Computed values

According to RPBE against the same mixture relaxed again, orthorhombic W15IrC16 (Fmm2, no. 42) (compare: mixture) has a RPBE formation energy with respect to the mixture of competing phases of 73 meV/atom.
According to RPBE against the same mixture relaxed again, Mn5Al (Cmmm) (compare: mixture) has a RPBE formation energy with respect to the mixture of competing phases of 33 meV/atom.
At the RPBE against the same mixture relaxed again level, tetragonal Th5OsPt4 (I4/m, no. 87) (compare: mixture) shows a RPBE formation energy with respect to the mixture of competing phases of 0.0 meV/atom.
According to RPBE against the same mixture relaxed again, hexagonal Pa4Al3 (P6/mmm, no. 191) (compare: mixture) has a RPBE formation energy with respect to the mixture of competing phases of 23 meV/atom.
According to RPBE against the same mixture relaxed again, triclinic Cu3Nb2O8 (P-1, no. 2) (compare: mixture) has a RPBE formation energy with respect to the mixture of competing phases of 41 meV/atom.
According to RPBE against the same mixture relaxed again, NaTa3N5 (Cmcm) (compare: mixture) has a RPBE formation energy with respect to the mixture of competing phases of 49 meV/atom.
At the RPBE against the same mixture relaxed again level, orthorhombic CaIrCu (Imma, no. 74) (compare: mixture) shows a RPBE formation energy with respect to the mixture of competing phases of 2 meV/atom.
At the RPBE against the same mixture relaxed again level, B82 Ni2In (compare: mixture) shows a RPBE formation energy with respect to the mixture of competing phases of 112 meV/atom.